Simulation summary

compound & case & theory & kinetic energy of the SiH3 along the normal (at 7.39 fs) [eV] & kinetic energy of the SiH3 along the normal (at 14.99 fs) [eV] & kinetic energy of the SiH3 along the normal (at 22.61 fs) [eV] & kinetic energy of the SiH3 along the normal (at 29.8 fs) [eV] & kinetic energy of the SiH3 along the normal (at 37.55 fs) [eV] & kinetic energy of the SiH3 along the normal (at 45.65 fs) [eV] \\
\hline
H-saturated Si(110) (one H per surface Si) after addition of 9.6 H/nm² & recoil ejection of SiH3 from the surface, single trajectory, recoil energy 8.292 eV, whole SiH3 group kicked along the outward surface normal, 1 Si–Si bond to the surface, group's Si atom 2.44 Å below the topmost atom, 1.25 nm² cell, 0 K & r²SCAN molecular dynamics & 7.87 & 7.12 & 6.75 & 6.64 & 6.54 & 6.30 \\